[DFT (r2SCAN)] HfZrO4 in Pc, vacancy of O next to interstitial H, on the O site with 1 Hf + 2 Zr neighbours at a mean 2.11 Å, net spin 0 μB at charge -1 and 1 μB at charge -2, in a metastable form at charge -1 (remark: the host also self-traps holes; such energies were too low in their lab check): vertical transition energy for radiative hole capture, initial charge state -2 = 3.31 eV
[HISS] monoclinic Ga₂O₃, (Hᵢ–N_O) defect complex, at the O site with 3 Ga neighbors (average distance 1.87 Å), spin moment 1 μB in the +1 charge state and 0 μB in the 0 charge state, with the +1 charge state in a metastable structure (remark: one charge is never the lowest (negative U); the host also self-traps holes; from an extrapolated curve; such barriers missed their lab check, and real ones can be far lower): classical barrier for hole capture at charge state 0 (configuration-coordinate diagram) = 0.06 eV, Marcus barrier height for hole trapping at the defect with charge 0 = 0.09 eV